AlCu<sub>2</sub>Sc in Fm-3m, no. 225 was studied in phonons alone in r2SCAN, at 300 K, where its electron mean free path λ at 300 K (r2SCAN) equals 10.2 nm.
BaAuSn3 in I4mm was studied in phonons alone in r2SCAN, at 300 K, where its electron mean free path λ at 300 K (r2SCAN) equals 12.6 nm.
Within phonons alone in r2SCAN, at 300 K, Th<sub>2</sub>PPo in R-3m, no. 166 is found to have an electron mean free path λ at 300 K (r2SCAN) of 5.4 nm.
Within phonons alone in r2SCAN, at 300 K, L12 LaPb3 in Pm-3m is found to have an electron mean free path λ at 300 K (r2SCAN) of 4.9 nm.
LiYCu2Sb2 in P-3m1 was studied in phonons alone in r2SCAN, at 300 K, where its electron mean free path λ at 300 K (r2SCAN) equals 18.9 nm.
Within phonons alone in r2SCAN, at 300 K, RbZr3C2O2 in P3m1 is found to have an electron mean free path λ at 300 K (r2SCAN) of 13.2 nm.
Y4SiAs3 in Pm-3m was studied in phonons alone in r2SCAN, at 300 K, where its electron mean free path λ at 300 K (r2SCAN) equals 12.9 nm.
Within phonons alone in r2SCAN, at 300 K, PtK<sub>2</sub>C<sub>6</sub>Sb<sub>2</sub> in P-3m1, no. 164 is found to have an electron mean free path λ at 300 K (r2SCAN) of 12.5 nm.
Cd<sub>3</sub>Mg<sub>3</sub>ScLu in Pmm2, no. 25 was studied in phonons alone in r2SCAN, at 300 K, where its electron mean free path λ at 300 K (r2SCAN) equals 14.6 nm.
Ti3GeN2 in R3m was studied in phonons alone in r2SCAN, at 300 K, where its electron mean free path λ at 300 K (r2SCAN) equals 4.0 nm.
Within phonons alone in r2SCAN, at 300 K, niobium subcarbide in P-3m1, no. 164 is found to have an electron mean free path λ at 300 K (r2SCAN) of 13.0 nm.
Within phonons alone in r2SCAN, at 300 K, ZnPdMgLi in F-43m, no. 216 is found to have an electron mean free path λ at 300 K (r2SCAN) of 13.9 nm.
Al<sub>2</sub>Zn<sub>2</sub>Sr in I4/mmm, no. 139 was studied in phonons alone in r2SCAN, at 300 K, where its electron mean free path λ at 300 K (r2SCAN) equals 12.9 nm.
Within phonons alone in r2SCAN, at 300 K, BaCaRh2H6 in P4mm is found to have an electron mean free path λ at 300 K (r2SCAN) of 61.2 nm.
PbTi<sub>2</sub>C MAX phase was studied in phonons alone in r2SCAN, at 300 K, where its electron mean free path λ at 300 K (r2SCAN) equals 7.0 nm.
AuCu3-type In<sub>3</sub>Sc in Pm-3m, no. 221 was studied in phonons alone in r2SCAN, at 300 K, where its electron mean free path λ at 300 K (r2SCAN) equals 8.5 nm.